trigonal CGe5Si6 (space group No. 156), biaxially strained by -1.5% in the (0001) plane | DFT-LDA | electronic density of states near the Fermi level (within about 0.4 eV): 0.086 states/eV per atom
trigonal C2SiTa (space group No. 156) | DFT (r2SCAN) | electronic density of states near the Fermi level (within about 0.4 eV): 0.189 states/eV per atom